Simulation summary

compound	system	method	remark	result
(V_As + 2H) defect near the Al2O3/In0.5Ga0.5As(001) interface with cation termination of the In0.5Ga0.5As	2.0 Å from interface 1 into the In0.5Ga0.5As, whose upper (001) face is cation-terminated and abuts Al2O3	TASK	one site in one model; one charge is only metastable; the passivant doesn't stay bonded at the defect; includes a wider rearrangement of the stack; its depth differs with its charge; the same calculation in HSE06 missed its lab check	thermodynamic charge-state transition energy (+5/+4) from the valence band top of In0.5Ga0.5As -0.41 eV; thermodynamic charge-state transition energy (+5/+3) from the valence band top of In0.5Ga0.5As -0.91 eV; thermodynamic charge-state transition energy (+4/+3) from the valence band top of In0.5Ga0.5As -1.40 eV; thermodynamic charge-state transition energy (+3/+1) from the valence band top of In0.5Ga0.5As -0.32 eV; thermodynamic charge-state transition energy (+2/+1) from the valence band top of In0.5Ga0.5As -0.89 eV
an As vacancy with added F near the interface of pseudomorphic In0.5Ga0.5As on InP(001)	0.8 Å into the In0.5Ga0.5As from interface 1	HISS	one site in one model; its depth differs with its charge; the same calculation in HSE06 missed its lab check	thermodynamic charge-state transition energy (+2/0) from the valence band top of In0.5Ga0.5As 0.42 eV